| compound | system | functional | remark | magnetic moment per dopant atom [Bohr magnetons] | local magnetic moment of W [Bohr magnetons] | magnetic moment on the atoms neighboring W [Bohr magnetons] |
|---|---|---|---|---|---|---|
| W-substituted R3m InGaZnO₄ (Ga-site fraction 4%, dopant density 4.9×10²⁰ cm⁻³) | Ga/Zn layer-ordered crystal, charge-neutral dopants repeated periodically, cell at the pristine-host r2SCAN lattice, dopant site 3m, spin-orbit omitted | TASK on r²SCAN geometries | not checked against measurements; another form is close in energy, and other methods may prefer it | 2.04 | 1.63 | 0.06 |